DFT results

## zinc monoselenide, Pb_Zn center, charge 0, atom: Se with 3 Zn at 2.43 Å and 1 Pb at 2.85 Å, 2.9 Å from the defect
PBEsol ΔSCF on r2SCAN geometries results
remark: such values missed their lab check, which had only other elements
core-level Se 3d binding-energy shift (relative to the perfect crystal): -0.38 eV